Calculated properties

SrHCl (space group P4/nmm, #129) / r2SCAN shifted to the HSE06 gap / n(0) 1.81 / optical permittivity ε_opt 3.29 / refractive index at a wavelength of 589 nm 1.85 / double refraction at long wavelengths 0.000 / birefringence (λ = 589 nm) 0.002 / constringence 35
LiTl2UCl6 (space group P21/c) / r2SCAN+U / cell volume per atom 28.4 Å3/atom